{"formula": "bixbyite Dy2O3", "case": "interstitial K atom (K_i)", "xc": "HSE06 hybrid DFT", "remark": "a lower state may be missing; the carriers may be the host's own; this method missed its lab check on levels", "E_ZPL (hole capture, initial charge 0) [eV]": 4.71, "lattice relaxation energy for hole capture by the 0 charge state [eV]": 1.11, "average phonon energy ⟨ħω⟩ for hole trapping at a defect of charge 0 [meV]": 47, "Huang–Rhys factor (lower bound) for hole capture in the 0 charge state": 23.6, "classical barrier for nonradiative hole capture in charge state 0 [eV]": 2.91, "photoluminescence peak energy for radiative recombination of a valence-band hole with the defect in charge state 0 [eV]": 3.60}
{"formula": "a-Al2O3-coated a-InGaZn4O7", "case": "O vacancy with 2 N in place of 2 O beside it (charge 0; 0.7 Å into the amorphous Al2O3 from the interface; nearest its centre are N at 1.0 Å, Al at 1.3 Å and Al at 1.7 Å) in a stack", "xc": "PBEsol on HSE06 geometries", "remark": "atoms' shifts narrowly missed their lab check; one small model of the interface; includes a wider rearrangement of the stack; atoms move off their sites", "defect-induced O 1s core-level binding energy shift (initial-state approximation, single atom at 2.8 Å from the defect centre, higher-valued of 2 groups there) [eV]": 0.66, "defect-induced initial-state O 1s core-level shift for one atom 2.9 Å from the defect center [eV]": 0.14, "defect-induced initial-state Zn 2p core-level shift for one atom 2.9 Å from the defect center [eV]": -0.24, "defect-induced initial-state Al 2p core-level shift for one atom 3.0 Å from the defect center [eV]": -0.01, "defect-induced initial-state Al 2p core-level shift for one atom 3.3 Å from the defect center [eV]": -0.04, "initial-state O 1s BE shift due to the defect for the atom with the lower of 2 distinct values 3.4 Å from its center [eV]": -0.67}
{"formula": "reaction cyclo[CH(SiCl3)CHCHCHCH]* → cyclo[CH(SiCl2)CHCHCHCH]* + Cl* on Si-terminated HfSi(210) (axes b < c < a)", "xc": "rev-vdW-DF2", "remark": "this method missed its lab check", "E_a from the adsorbed reactant [eV]": 0.33, "energy of the activated complex relative to the reactant in the gas phase [eV]": -0.83}
{"formula": "Mo(cyclo[C(CH2)CHCHCHCHCH])(PhMe) adsorbed on Mo(110) precovered with 9.1 O per nm²", "case": "1.75 nm² surface supercell", "xc": "rev-vdW-DF2", "shortest adsorbate-surface Mo-Mo bond length [Å]": 2.60, "d_min(C–Mo), adsorbate C to surface Mo [Å]": 2.31, "longest carbon-carbon bond length in the adsorbate [Å]": 1.51, "d_max(Mo-C) within the adsorbate [Å]": 2.51}
{"formula": "zinc-blende CdTe", "sg": "F-43m", "case": "vacancy of Cd next to a vacancy of Cd, charge -2", "xc": "r2SCAN meta-GGA", "q_Bader(Te) for one atom 1.9 Å from the defect center [e]": -0.22, "Te Bader charge averaged over 2 atoms located 3.4 Å from the center of the defect [e]": -0.54, "Te Bader charge averaged over 2 atoms located 3.5 Å from the center of the defect [e]": -0.55, "Cd Bader charge averaged over 2 atoms located 3.9 Å from the center of the defect [e]": 0.57, "Cd Bader charge averaged over 2 atoms located 4.0 Å from the center of the defect [e]": 0.58, "q_Bader(Te) for one atom 4.1 Å from the defect center [e]": -0.30}
{"formula": "zinc oxide (ZnO)", "case": "interstitial Ni atom (Ni_i), charge state +2, 2 unpaired electrons, free-carrier scattering neglected, defect concentration 1 × 10²⁰ cm⁻³, directionally averaged", "xc": "r2SCAN + T-matrix and Boltzmann transport", "remark": "this method missed its lab check on dopants that give free carriers; the defect's scattering is probably a little low; leaves out scattering by the defect's spin or reorientation", "lattice thermal conductivity at room temperature with defect scattering from force-constant changes only (defect mass neglected) [W/m-K]": 29.3}
{"formula": "β-Si3N4", "sg": "P63/m", "case": "B on Si's site next to Mg on Si's site, in its lowest form at each charge", "xc": "r2SCAN meta-GGA", "remark": "not checked against measurements", "Ω_rel for q = -2 with E_F at the valence-band maximum [Å3]": 3.2, "defect relaxation volume in charge state -2 at E_F = E_CBM [Å3]": -1.4}
{"formula": "magnesium oxide (MgO)", "case": "Hf incorporated on the Mg sublattice (HfMg), q = +1, 1 unpaired spin, without phonon-carrier scattering", "xc": "HSE06 (partly with r2SCAN force constants) + T-matrix and Boltzmann transport", "remark": "the same calculation in r2SCAN missed its lab check on dopants that give free carriers; the defect's scattering is probably a little low; leaves out scattering by the defect's spin or reorientation", "threshold defect concentration (10% decrease in lattice thermal conductivity κ_lat, 300 K) [cm^-3]": 1.3e+19, "threshold defect concentration (50% decrease in lattice thermal conductivity κ_lat, 300 K) [cm^-3]": 2e+20}